Simulation summary

Co1 Cr1 Mn2 (Fm-3m) (+2.4% biaxial strain in the (110) plane) was studied in r2SCAN, where its magnetic moment per atom equals 2.81 μB/atom.